Simulation summary

## K2NaAg3C6 (space group C2/m)
MACE-MPA-0 (machine-learned potential) results
lowest q = 0 optical phonon frequency ν_opt (minus sign if imaginary): 58.72 cm-1

## Rb2AgCuTe2 (space group P-6m2)
r2SCAN results
lowest q = 0 optical phonon frequency ν_opt (minus sign if imaginary): 33.06 cm-1

## Fe2PtAl3 (space group P4/mmm)
PET-OMat-S (machine-learned potential) results
lowest q = 0 optical phonon frequency ν_opt (minus sign if imaginary): 103.8 cm-1

## C2F6Br5SeTa (space group Cmc2_1)
PET-MAD-S 1.6+D3(BJ) (machine-learned potential) results
lowest q = 0 optical phonon frequency ν_opt (minus sign if imaginary): -26.25 cm-1